Q: What does r2SCAN+rVV10 give for a (112̄0)-oriented surface of platinum arsenide PtAs [P6₃/mmc, No. 194] (3.9 Å film)?
A: The workfunction is 4.5 eV.

Q: What does RPBE give for the (100) surface of LaPd2As2 [I4/mmm] (6.4 Å film)?
A: The workfunction is 3.7 eV.

Task: estimate the optB88-vdW result for a (101)-oriented surface of C16 Al₂Cu (7.5 Å film).
Answer: workfunction 4.5 eV

Q: What does r2SCAN meta-GGA give for the (110) surface of RuO2 [Pa-3] (6.8 Å film)?
A: The workfunction is 5.0 eV.
Experiment gives RuO2 (P42/mnm) a work function of 5.1 eV.

Q: What does DFT-LDA give for the (110) surface of FeAl [Pm-3m] (10.3 Å film)?
A: The workfunction is 4.8 eV.

Q: What does DFT (PBEsol) give for a (110) slab of intermetallic FeRh (about 10 Å thick, with Mn for the outermost Fe)?
A: The workfunction is 4.7 eV.

Q: What does DFT (PBEsol) give for a (112̄0)-oriented surface of ordered Ta₀.₅Nb₀.₅C [P6̄m2, No. 187] (7.4 Å film)?
A: The workfunction is 4.2 eV.

Q: What does r2SCAN meta-GGA give for a (110)-oriented surface of intermetallic ScTaMnCo [P4mm, No. 99] (4.3 Å film) (remark: doubtful)?
A: The workfunction is 3.8 eV.

Task: estimate the r2SCAN+rVV10 result for the (010) surface of FeCoB2 [Amm2] (4.3 Å film) (remark: doubtful).
Answer: workfunction 4.6 eV

Q: What does DFT (PBEsol) give for a (112̄0) slab of tantalum niobium carbide TaNbC (about 9 Å thick, with V for the outermost Ta)?
A: The workfunction is 3.6 eV.

Task: estimate the DFT (PBEsol) result for a (001)-oriented surface of manganese rhenium germanide MnReGe₂ [P2₁, No. 4] (9.6 Å film).
Answer: workfunction 4.7 eV

Task: estimate the DFT (PBE) result for a (112̄0)-oriented surface of titanium molybdenum nitride TiMoN₂ [P6̄m2, No. 187] (4.3 Å film).
Answer: workfunction 3.5 eV

Task: estimate the DFT (PBE) result for a (110)-oriented surface of intermetallic Ru₂IrNi₂Al₅ [P4mm, No. 99] (6.3 Å film).
Answer: workfunction 4.9 eV

Q: What does DFT-LDA give for the (110) surface of Fe3MnPtNi [P4mm] (5.4 Å film)?
A: The workfunction is 4.7 eV.

Task: estimate the DFT (PBEsol) result for a (101̄0)-oriented surface of vanadium carbide V₂C [P3̄m1, No. 164] (5.0 Å film).
Answer: workfunction 3.4 eV

Task: estimate the DFT (PBE) result for a (100)-oriented surface of titanium platinum nickel germanide Ti₃Pt₂NiGe₃ [I4̄m2, No. 119] (8.3 Å film).
Answer: workfunction 4.1 eV

Q: What does RPBE give for a two-dimensional crystal of InCr₂FeO₄Cl₄ (remark: not the ground state; doubtful)?
A: The workfunction is 5.9 eV.

Q: What does RPBE give for a (100)-oriented surface of barium iron sulfide BaFe₂S₄ [I4/m, No. 87] (3.6 Å film) (remark: doubtful)?
A: The workfunction is 4.2 eV.

Q: What does SCAN give for a (001) slab of cobalt gallium arsenide Co₂GaAs (about 9 Å thick (on the ordered crystal's own axes), with Pt for the outermost Co) (remark: doubtful)?
A: The workfunction is 5.0 eV.

Q: What does DFT (PBEsol) give for Ti_Bi (site 2 of 2) in a sheet of GeBi₂Te₄ (1 in 8) (remark: doubtful)?
A: The workfunction is 4.4 eV.

Q: What does DFT (PBEsol) give for a (001)-oriented surface of C49 HfSi₂ (3.6 Å film)?
A: The workfunction is 4.3 eV.
In the lab, HfSi2 (Cmcm) shows a work function of 4.51 eV (298 K).

Q: What does DFT (PBEsol) give for a (110)-oriented surface of B1 PbS (10.4 Å film)?
A: The workfunction is 4.2 eV.
Experiment gives PbS (Fm-3m) a work function of 4.8 eV.

Q: What does r2SCAN meta-GGA give for a (112̄0)-oriented surface of intermetallic AgAl₃ [P6̄m2, No. 187] (13.0 Å film)?
A: The workfunction is 4.3 eV.

Task: estimate the DFT (PBEsol) result for a (001) slab of gold oxide AuO₂ (about 7 Å thick).
Answer: workfunction 6.5 eV